First-principles data

[SCAN+rVV10] BaNbP₂O₈ (C2/m) (remark: doubtful: the average over energy may be far from the value at the Fermi level itself, and can even change the other way): N(E) within ~0.4 eV of EF = 0.421 states/eV per atom